DFT results

compound  symmetry  case  method  remark  frequency of the lowest phonon-scattering resonance, sharp or broad, determined from scattering phase shifts [THz]
3C-SiC  F-43m  Ga on C's site, charge +2, 3 unpaired electrons  r²SCAN + T-matrix  not checked against measurements; the defect's scattering is probably a little low; a charged defect's resonance can depend on the cell's size; leaves out scattering by the defect's spin or reorientation  4.2